Simulation summary

The reaction O-H* + Si2Cl6 → O-SiCl3* + SiHCl3 (first ligand exchange; SiCl3 = trichlorosilyl) on OH-functionalized amorphous SiO<sub>2</sub> (4.1 groups/nm²) (simulation box cross-sectional area: 1.45 nm2) was studied in transition-state theory on HSE06-D3(BJ)//r²SCAN+rVV10 (remark: r2SCAN+rVV10 missed its lab check on barriers; a lower path may exist; one patch of a glass that a learned potential made), where its log10 of the rate constant (s⁻¹) for reaction from the adsorbed state at 300 °C equals -2.4 and its log10 of the rate constant (s⁻¹) for reaction from the adsorbed state at 400 °C equals -0.3.